First-principles data

| Compound | Theory | Remark | Binding energy of the free neutral atom to the sheet (positive if bound) [eV] |
|---|---|---|---|
| sodium adatom on a free-standing trigonal-prismatic (2H) WS2 monolayer | rev-vdW-DF2 | depends on the cell's size; not checked against measurements | 0.95 |
| single S adatom on 2% biaxially tensile-strained freestanding monolayer 2H-MoS2 | r2SCAN+rVV10 | not checked against measurements | 2.06 |